First-principles data

* Tl2PbF2I4 (space group I4/mmm): SCAN+rVV10 (remark: doubtful: it includes the strain energy of another functional's geometry) formation energy per atom -1.05 eV atom⁻¹
* CuInSe2 (space group C2/m): DFT-LDA (remark: doubtful: it includes the strain energy of another functional's geometry) formation energy per atom -0.27 eV atom⁻¹ [measured: CuInSe2 (I-42d): formation enthalpy = -200 kJ/mol]
* In4Bi2Se9 (space group #2): r²SCAN+rVV10 (remark: doubtful: it includes the strain energy of another functional's geometry) formation energy per atom -0.58 eV atom⁻¹
* ZnAl2SnN4 (space group Cm): DFT (PBEsol) formation energy per atom -0.71 eV atom⁻¹
* krypton difluoride (space group #225): rVV10 formation energy per atom 0.45 eV atom⁻¹ [measured: KrF2 (solid): formation enthalpy = 18.8 kJ/mol, or 0.0649 eV/atom (298 K)]
* Hg3Ga3Se4Te2, 2D sheet: DFT (r2SCAN) formation energy per atom -0.26 eV atom⁻¹
* BaPb2Ta2O8 (space group #160): OFR2 formation energy per atom -2.38 eV atom⁻¹
* MgMoF6 (space group #163): hybrid DFT (HSE06) formation energy per atom -3.02 eV atom⁻¹